With PBEsol, we obtain for a (100) film of CsK2Au2 (about 10 Å thick (on the ordered crystal's own axes), with Na for the outermost K) an average nearest-neighbor distance of 3.078 Å, a vertical height h between the lowest and highest atoms of 7.641 Å and a d_NN between a substituted site and the rest of the film of 2.958 Å. With PBEsol, we obtain for the (11-20) SnAuBa surface in P-6m2, No. 187 (film 9.8 angstroms in thickness) an average nearest-neighbor distance of 2.947 Å, a slab thickness d between the centres of the outermost atoms of 7.700 Å and a separation of the closest pair of atoms of 2.717 Å. With r²SCAN, we obtain for the (11-20) Al2La3Mg surface in P-3m1, No. 164 (film 8.0 angstroms in thickness) an average nearest-neighbor distance of 3.217 Å, a slab thickness d between the centres of the outermost atoms of 5.942 Å and a separation of the closest pair of atoms of 3.159 Å. Calculations on the (001) Ag3Te2 surface in P-42_1m, No. 113 (film 10.2 angstroms in thickness) with PBEsol yield an average nearest-neighbor distance of 2.763 Å, a slab thickness d between the centres of the outermost atoms of 8.198 Å and a separation of the closest pair of atoms of 2.724 Å. Calculations on the (100) InZnAu2Ba surface in I-4m2, No. 119 (film 6.7 angstroms in thickness) with r²SCAN yield an average nearest-neighbor distance of 2.851 Å, a slab thickness d between the centres of the outermost atoms of 4.684 Å and a separation of the closest pair of atoms of 2.670 Å. With r²SCAN, we obtain for the (10-10) AlPt5 surface in P-62m, No. 189 (film 12.4 angstroms in thickness) an average nearest-neighbor distance of 2.618 Å, a slab thickness d between the centres of the outermost atoms of 11.00 Å and a separation of the closest pair of atoms of 2.472 Å. Calculations on the (100) CoZrGe surface in P4/nmm, No. 129 (film 5.7 angstroms in thickness) with r²SCAN yield an average nearest-neighbor distance of 2.428 Å, a slab thickness d between the centres of the outermost atoms of 4.137 Å and a separation of the closest pair of atoms of 2.332 Å. Calculations on the (100) Fe2YGe2 surface in I4/mmm, No. 139 (film 7.9 angstroms in thickness) with PBEsol yield an average nearest-neighbor distance of 2.430 Å, a slab thickness d between the centres of the outermost atoms of 6.561 Å and a separation of the closest pair of atoms of 2.310 Å. With r²SCAN, we obtain for the (110) surface of Fe2AlSi in P4/mmm (15.7 Å film) an average nearest-neighbor distance of 2.364 Å, a slab thickness d between the centres of the outermost atoms of 14.00 Å and a separation of the closest pair of atoms of 2.274 Å. With r²SCAN, we obtain for the (100) ZnAgPS4 surface in I-4, No. 82 (film 11.3 angstroms in thickness) an average nearest-neighbor distance of 2.137 Å, a slab thickness d between the centres of the outermost atoms of 11.53 Å and a separation of the closest pair of atoms of 1.972 Å. With PBEsol, we obtain for the (10-10) RhMn5 surface in P-62m, No. 189 (film 3.8 angstroms in thickness) (remark: doubtful) an average nearest-neighbor distance of 2.473 Å and a separation of the closest pair of atoms of 2.448 Å. With r²SCAN, we obtain for the (11-20) NbZr3N4 surface in R-3m, No. 166 (film 8.0 angstroms in thickness) an average nearest-neighbor distance of 2.157 Å, a slab thickness d between the centres of the outermost atoms of 6.294 Å and a separation of the closest pair of atoms of 2.062 Å. With PBEsol, we obtain for a (11-20) thin film of CuSrAs (about 8 Å thick, orientation given in the ordered crystal's axes, with phosphorus in place of the outermost arsenic) an average nearest-neighbor distance of 2.489 Å, a vertical height h between the lowest and highest atoms of 6.245 Å and a d_NN between a substituted site and the rest of the film of 2.194 Å. With PBEsol, we obtain for a (001) thin film of In2RhBa (t ≈ 8 Å, outermost In atoms replaced with Ga) an average nearest-neighbor distance of 2.640 Å, a vertical height h between the lowest and highest atoms of 6.127 Å and a d_NN between a substituted site and the rest of the film of 2.468 Å. Calculations on the (110) AlGa2Sr surface in Pnma, No. 62 (film 9.1 angstroms in thickness) with r²SCAN yield an average nearest-neighbor distance of 2.710 Å, a slab thickness d between the centres of the outermost atoms of 8.599 Å and a separation of the closest pair of atoms of 2.473 Å. With PBEsol, we obtain for the (110) surface of ZnGaBi in F-43m (18.6 Å film) an average nearest-neighbor distance of 2.771 Å, a slab thickness d between the centres of the outermost atoms of 16.81 Å and a separation of the closest pair of atoms of 2.578 Å. With r²SCAN, we obtain for the (10-10) MgZn2-type Cd2Yb surface (film 15.4 angstroms in thickness) an average nearest-neighbor distance of 3.060 Å, a slab thickness d between the centres of the outermost atoms of 14.15 Å and a separation of the closest pair of atoms of 2.880 Å. Calculations on a (100) thin film of Ni5Pt4 (parent-cubic {110} orientation, thickness of about 8 Å, with replacement of the outermost nickel by copper) with PBEsol yield an average nearest-neighbor distance of 2.504 Å, a vertical height h between the lowest and highest atoms of 6.536 Å and a d_NN between a substituted site and the rest of the film of 2.476 Å. With r²SCAN, we obtain for the (110) ZnSrBa2 surface in P4mm, No. 99 (film 11.4 angstroms in thickness) an average nearest-neighbor distance of 3.536 Å, a slab thickness d between the centres of the outermost atoms of 9.325 Å and a separation of the closest pair of atoms of 3.242 Å. Calculations on a 2D sheet of W2S2SeTe in Cm, No. 8 (2L) with HSE06+D3 yield an average nearest-neighbor distance of 2.464 Å, a vertical height h between the lowest and highest atoms of 10.19 Å and a mean interlayer spacing ⟨d⟩ of 6.716 Å. Calculations on the (100) AgCoY4 surface in C2/c, No. 15 (film 4.1 angstroms in thickness) with PBEsol yield an average nearest-neighbor distance of 2.643 Å, a slab thickness d between the centres of the outermost atoms of 2.806 Å and a separation of the closest pair of atoms of 2.520 Å. Calculations on the (11-20) CaSrNCl surface in R3m, No. 160 (film 7.5 angstroms in thickness) with HSE06 yield an average nearest-neighbor distance of 2.440 Å, a slab thickness d between the centres of the outermost atoms of 5.991 Å and a separation of the closest pair of atoms of 2.238 Å. Calculations on the (110) surface of Sc2PdAg in P4/mmm (14.1 Å film) with r²SCAN yield an average nearest-neighbor distance of 2.800 Å, a slab thickness d between the centres of the outermost atoms of 11.84 Å and a separation of the closest pair of atoms of 2.670 Å. Calculations on the (010) surface of Cu2HgIn2S5 in Cm (7.9 Å film) with r²SCAN yield an average nearest-neighbor distance of 2.332 Å, a slab thickness d between the centres of the outermost atoms of 6.615 Å and a separation of the closest pair of atoms of 2.227 Å. With r²SCAN, we obtain for the (100) In3CuLa surface in I4mm, No. 107 (film 9.0 angstroms in thickness) an average nearest-neighbor distance of 2.766 Å, a slab thickness d between the centres of the outermost atoms of 7.274 Å and a separation of the closest pair of atoms of 2.532 Å. Calculations on the (100) SnPb2S3 surface in Imm2, No. 44 (film 8.3 angstroms in thickness) with HSE06 yield an average nearest-neighbor distance of 2.715 Å, a slab thickness d between the centres of the outermost atoms of 6.465 Å and a separation of the closest pair of atoms of 2.666 Å. Calculations on the (001) surface of YbB12 in Fm-3m (7.5 Å film) with r²SCAN yield an average nearest-neighbor distance of 1.741 Å, a slab thickness d between the centres of the outermost atoms of 5.966 Å and a separation of the closest pair of atoms of 1.636 Å. With r²SCAN, we obtain for the (100) surface of FrAgF5 in C2/m (8.9 Å film) an average nearest-neighbor distance of 2.128 Å, a slab thickness d between the centres of the outermost atoms of 7.066 Å and a separation of the closest pair of atoms of 1.907 Å. With r²SCAN, we obtain for the (101) CuHfGe2 surface in P4/nmm, No. 129 (film 6.9 angstroms in thickness) an average nearest-neighbor distance of 2.537 Å, a slab thickness d between the centres of the outermost atoms of 6.421 Å and a separation of the closest pair of atoms of 2.350 Å. With HSE06, we obtain for the (001) rocksalt KBr surface (film 19.7 angstroms in thickness) an average nearest-neighbor distance of 3.319 Å, a slab thickness d between the centres of the outermost atoms of 16.70 Å and a separation of the closest pair of atoms of 3.291 Å. With HSE06+D3, we obtain for a 2D sheet of ZnSn3O4 in Amm2, No. 38 (2L) an average nearest-neighbor distance of 2.092 Å, a vertical height h between the lowest and highest atoms of 7.282 Å and a mean interlayer spacing ⟨d⟩ of 4.867 Å. With r²SCAN, we obtain for the (100) surface of In5N2PAs2 in Imm2 (3.9 Å film) an average nearest-neighbor distance of 2.263 Å, a slab thickness d between the centres of the outermost atoms of 3.675 Å and a separation of the closest pair of atoms of 2.069 Å.